Simulation summary

CH2 adsorbed on Ir(211) by rev-vdW-DF2 -> shortest adsorbate-to-substrate C–Ir bond distance 2.06 Å, intramolecular C–H bond length of the adsorbed species 1.10 Å